We ran PBEsol (partly with r2SCAN force constants) + T-matrix and Boltzmann transport on the point defect Cu_C in 4H-SiC (4H polytype, quasi-cubic C site, charge q = 0, spin moment 3 μB, defect density 1 × 10²⁰ cm⁻³, orientational average) (remark: the same calculation in r2SCAN missed its lab check; leaves out scattering by the defect's spin or reorientation; from a small supercell, whose images affect the defect strongly) and found that its reduction of the lattice thermal conductivity at 300 K is 63 % and its added thermal resistivity at 300 K is 4.0 m K/kW.